1. CsSrSi2NH6F22 (space group P1), start: r²SCAN: derived from DFT (r²SCAN) band gap of the r2SCAN starting point for G0W0 4.76 eV